Q: What does HSE06 give for lepidocrocite-type vanadium oxyhydroxide [#36]?
A: The computed band gap is 3.1 eV.

Task: estimate the r2SCAN+U result for Mn3ZnO6 [#146].
Answer: computed band gap 1.4 eV

Task: estimate the r2SCANh result for CuB2PS2 [#119].
Answer: computed band gap 1.1 eV

Q: What does HSE06 give for CrO2F2 [Fmm2]?
A: The computed band gap is 4.3 eV.